DFT results

Formula  Space group  System  Theory  Atomic volume [Å³/atom]
CuNiSe2  P3m1  +2% biaxial strain in the (0001) plane  PET-OMat-S (machine-learned potential)  19.3